Computed values

hydroxylated HfO2(-111) of the monoclinic phase, with 2.3 terminal and 2.3 bridging OH groups per nm², reaction OH* + EtOH → OEt* + H2O (surface group's replacement), 1.31 nm² cell by r²SCAN+rVV10 → d_Hf–O (newly formed bond, final state) 2.17 Å